Calculated properties

Sn4Ge7Si (P3m1), (0001) in-plane biaxial strain of -3%, no out-of-plane cell relaxation by DFT-PBEsol (remark: without LO-TO splitting) -> maximum zone-center phonon frequency (no LO-TO splitting) 370 cm-1